Crystal; Space group; Theory; Bulk modulus [GPa]
GaHf4N2; P63/mmc; r²SCAN; 181
Sc2SeSi; Cmcm; r2SCAN+rVV10; 96
N4Sc5; I4/m; r²SCAN; 169
MnO6Se2; P21/c; r²SCAN; 41
Mn5VO8; P-1; r2SCAN+U; 124
AgGaMg2Se4; I-42m; r²SCAN; 53
BO3Rh; R-3c; r²SCAN; 231
K2GeP2; Ibam; r2SCAN+rVV10; 28